Calculated properties

| Crystal | Symmetry | Case | Method | Remark | Result |
|---|---|---|---|---|---|
| tetragonal tin germanide (SnGe₃) | No. 122 | (110) slab, 8.3 Å film, hydrogen-capped | r²SCAN+D3(BJ)+SOC | - | ionization potential 4.6 eV |
| hexagonal cesium vanadium iodide (CsVI₃) | No. 194 | (10-10) slab, 13.8 Å film | GGA-PBEsol | not the ground state | surface formation energy 0.1 J m⁻² |
| rhombohedral Sr₂PtAl intermetallic | No. 160 | - | MS-B86bl | - | electronic DOS in a window of about ±0.2 eV centered on the Fermi energy 0.802 states/eV per atom; Fermi velocity averaged over the Fermi surface 4.326 10⁵ m/s |
| Ga2Sn2Bi | I4/mmm | (100) surface, 7.7 Å film | r²SCAN | doubtful | electronic DOS in a window of about ±0.2 eV centered on the Fermi energy 0.332 states/eV per atom |
| rock-salt ScSe | No. 225 | Re_Sc defect, 1 in 16 | r²SCAN | - | lattice parameter a 5.494 angstrom; average distance from the impurity site to the 6 nearest atoms 2.570 angstrom; relative change in volume per atom 1.778 % |
| hexagonal C₂InPTi₄ | No. 187 | - | r²SCAN+D3(BJ)-ATM | - | electronic DOS in a window of about ±0.4 eV centered on the Fermi energy 0.457 states/eV per atom |
| elpasolite F₆NaNiRb₂ | - | (110) slab, 11.8 Å film | r²SCAN+rVV10 | - | CBM depth below vacuum 6.2 eV |
| hexagonal scandium zinc antimonide (Sc₆ZnSb₂) | No. 189 | Hf_Sc defect (12-fold site), 16.7% Hf | GGA-PBEsol | - | electronic DOS in a window of about ±0.4 eV centered on the Fermi energy 1.251 states/eV per atom |
| monoclinic AuIn₆Bi₂ intermetallic | No. 10 | (110) slab, 7.6 Å film | LDA | - | electronic DOS in a window of about ±0.2 eV centered on the Fermi energy 0.384 states/eV per atom |
| hafnium titanium vanadium selenide (HfTiVSe₆) | - | neutral Va_Se defect (next to 1 Hf and 2 Ti) in a sheet, 27-atom cell | r²SCAN | - | thickness between the outermost atoms 3.251 angstrom; mean outward relaxation of the nearest neighbours around the defect 0.335 angstrom; largest atomic shift in the host crystal 0.364 angstrom |
| tetragonal uranium iridium silicide (UIrSi₃) | No. 107 | (100) slab, 4.1 Å film | PBEsol+SOC | - | vacuum work function 4.5 eV |
| tetragonal ScFeAl₂ intermetallic | No. 123 | - | GGA-PBEsol | doubtful: it relaxed to a cell whose proportions differ from the given one's by over 8% | stiffness matrix element C12 92.03 GPa; stiffness matrix element C13 78.56 GPa; stiffness matrix element C33 175.7 GPa; stiffness matrix element C44 99.15 GPa; maximum site-projected spin moment 0.243 μB; ν_VRH 0.232 |
| CaMg2V2O8 | R3m | - | r²SCAN | - | atomic volume 12 Å³ per atom |
| cubic francium iron fluoride (Fr₃FeF₆) | No. 225 | Mn_Fe defect, 1 in 4 | r²SCAN | - | lattice parameter a 9.626 angstrom; average distance from the impurity site to the 6 nearest atoms 1.941 angstrom; relative change in volume per atom -0.276 % |
| MnP-type PdSi | Pnma | As substituting for Si, 1 in 16 | r²SCAN-L | - | electronic DOS in a window of about ±0.4 eV centered on the Fermi energy 0.300 states/eV per atom |
| MgPt3 | Pm-3m | - | LDA | - | calculated band gap Eg 0.0 eV |